DFT results

formula & case & theory & remark & stable charge from the valence band maximum to the conduction band minimum of GaN [e] \\
\hline
Ga dangling bond (backed by three N) with Mg in place of the Ga near the interface of Al2SiO5 on GaN(0001) & in the GaN, 0.8 Å away from interface 1 with Al2SiO5, gallium face (0001) & DFT-HSE06 & one site in one model; shallow levels aren't counted & 0.00 \\
Al on the Ga sublattice near the interface of an Al0.25Ga0.75N film pseudomorphic to GaN(0001) & in GaN, 3.6 Å from interface 1 (GaN (0001), Ga face, against Al0.25Ga0.75N), 4 N neighbours & HISS & one site in one model; shallow levels aren't counted & 0.00 \\
H-decorated N dangling bond with two Si neighbours near the interface of Si3N4 on the polar surfaces of GaN & interface 1 between GaN (Ga face, (0001)) and amorphous Si3N4, 5.3 Å into the Si3N4 & HISS & one site in one model; shallow levels aren't counted; a lower structure may be missing; a form with H as a separate proton is probably lower & 0.00 \\
S_N substitutional at a three-Ga-backed N dangling-bond site near a SiO2/polar-face GaN interface & in the GaN, 1.1 Å away from interface 2 with SiO2, nitrogen face (000-1) & DFT-r2SCAN & one site in one model; shallow levels aren't counted & 0.00 \\
oxygen vacancy (V_O) in the vicinity of the Al2O3/GaN(0001) interface & interface 1 between GaN (Ga face, (0001)) and amorphous Al2O3, 2.7 Å into the Al2O3 & TASK & one site in one model; shallow levels aren't counted; includes a wider rearrangement of the stack; a lower structure may be missing & 2 \\